Calculated properties

Compound	Space group	System	Functional	Result
Sc2BiO4Br	P4/mmm	(101) surface, 3.6 Å film	GGA-PBE	surface energy per unit area 0.54 J/m²
SnHfO₄	P2₁/c	(001) surface plane, film thickness 10.8 Å	GGA-PBE	ionization potential (IP) 6.68 eV